Computed values

## Pb3Mg2Se2Te3 (Immm)
DFT-r2SCAN results
volume: 29.5 Å³/atom